Calculated properties

PET-MAD-S 1.6 (machine-learned potential) predicts that rock-salt ZrN in Fm-3m (+1% biaxial strain in the (001) plane) has a lowest optical phonon at the zone centre (negative if imaginary) of 448.4 cm⁻¹.
HSE06@PBE predicts that Cd1 O6 Pb1 S2 in Pm, #6 has a calculated band gap of 3.85 eV.
MACE-MPA-0 (machine-learned potential) predicts that Hf1 O6 Sn1 Sr2 in Fm-3m, #225 (at 4 gigapascals) (remark: without LO-TO splitting) has a top optical phonon of 826 cm-1.
optB86b-vdW gives Au1 Ga1 S1 Te1 in R3m, #160 a density of states within about 0.2 eV of the Fermi level of 0.131 states/eV per atom.
PBEsol predicts that HgZn3S3Se in P3m1 (+2% uniaxial strain along [1-100]) has a hole mass (harmonic mean over directions) of 0.317 m_e, an energy relative to the unstrained cell of 1.698 meV/atom and a uniaxial stress, positive in tension of 1.425 GPa.
PBE gives Se1 Te1 Zr1 in R3m, #160 a mean Fermi velocity of 2.256 10⁵ m/s.
PBE gives Al1 Bi2 Fe1 O6 in P4/mmm, #123 a density of states within about 0.2 eV of the Fermi level of 0.329 states/eV per atom, a spin polarisation near the Fermi level of -58.21 % and a largest spin moment on one atom of 2.158 μB.
PBE gives WZ InP an elastic Debye temperature of 291.1 K. In the lab, InP (cubic, F-43m) shows a Debye temperature of 420 K (300 K).
PBE gives MoSi4C5 in P3m1 a density of states within about 0.2 eV of the Fermi level of 0.161 states/eV per atom.
MACE-MPA-0 (machine-learned potential) gives B1 Ge1 Mn2 in Pmn2_1, #31 an energy of formation of -0.07 eV/atom.
rSCAN gives 1T-CrTe2 a density of states within about 0.2 eV of the Fermi level of 0.425 states/eV per atom, a mean Fermi velocity of 6.302 10⁵ m/s, a spin polarisation near the Fermi level of 32.09 % and a largest spin moment on one atom of 3.008 μB.
HSE06 predicts that a sheet of WS2 (+1% uniaxial strain along a shortest lattice vector) has a calculated band gap of 2.23 eV.
PBEsol gives Ga1 Ge1 in I-4m2, #119 a density of 6.513 g/cm³, a mean distance to the nearest neighbour of 2.632 Å, a lattice constant a of 5.071 Å, a lattice constant c of 2.823 Å and a mean distance from the Ga site to its 6 nearest neighbours of 2.696 Å.
PBE gives PbCdF4 in P4/mmm (remark: without LO-TO splitting) a top optical phonon of 352 cm-1.
PW91 predicts that Mg6 Se8 Sn1 Zn1 in C2/m, #12 has a calculated band gap of 0.30 eV.
PBE+D3(BJ) gives In2 Se1 Te1 in R3m, #160 a lattice constant a of 4.184 Å, a lattice constant c of 25.41 Å, a density of 5.640 g/cm³, a mean distance to the nearest neighbour of 2.756 Å, a shortest distance from Te to its first shell of neighbours of 2.828 Å and a longest distance from Te to its first shell of neighbours of 2.828 Å.